crystal, symmetry, system, theory, result, measured
C6HBr2N3O6, "C2, no. 5", at 1.5 GPa, HSE06+D3(BJ), calculated lowest direct band-gap energy E_dir 3.531 eV, -
CdN3, "P2_1/c, no. 14", at 12 GPa, HSE03, calculated lowest direct band-gap energy E_dir 0.878 eV, -
rhombohedral aluminum carbide, "R-3m, no. 166", +3.6% shear strain between [1-100] and [11-20], HSE06 hybrid DFT, calculated lowest direct band-gap energy E_dir 2.801 eV; orientationally averaged effective hole mass (harmonic average) 0.683 mₑ; energy relative to the unstrained structure 5.263 meV/atom; tangential stress 4.105 GPa, -
TiPt2S5Se, "Cm, no. 8", +0.75% uniaxial strain along [100], DFT-LDA, calculated lowest direct band-gap energy E_dir 0.641 eV, -
SiH8, "I-4m2, no. 119", at 0.5 GPa, MS1, calculated lowest direct band-gap energy E_dir 7.838 eV, -
Na6H4ClF, "C2/m, no. 12", -, DSH, calculated lowest direct band-gap energy E_dir 6.921 eV, -
Mg3Si2GeP6, "C2, no. 5", -, HSE06 hybrid DFT, calculated lowest direct band-gap energy E_dir 1.341 eV, -
C3H5NSe2, P-1, -, rVV10, calculated lowest direct band-gap energy E_dir 2.466 eV, -
InGa2TeSe2, -, freestanding sheet, HSE06@PBE, calculated lowest direct band-gap energy E_dir 1.886 eV, -
Rb2ZnHgF6, "Fm-3m, no. 225", -, GW (G0W0 from HSE06), calculated lowest direct band-gap energy E_dir 5.363 eV, -
carbon dioxide, "Cmce, no. 64", -, HSE06 hybrid DFT, calculated lowest direct band-gap energy E_dir 9.049 eV; orientationally averaged effective hole mass (harmonic average) 2.557 mₑ, -
Pb7Se5Te2, R3m, -, TASK, calculated lowest direct band-gap energy E_dir 2.207 eV, -
NbSeBr2, "C2, no. 5", -, HSE06+D3, calculated lowest direct band-gap energy E_dir 1.708 eV, -
CsHgTlCl6, "P312, no. 149", -, mBJ, calculated lowest direct band-gap energy E_dir 3.317 eV, -
cadmium bromide, -, "freestanding sheet, -1% uniaxial strain in its plane, at right angles to a shortest lattice vector", HSE06 hybrid DFT, calculated lowest direct band-gap energy E_dir 4.277 eV, -
YAG (YAG), -, -, HSE06 hybrid DFT, calculated lowest direct band-gap energy E_dir 6.274 eV, "band gap = 6.5 eV (garnet, 298 K)"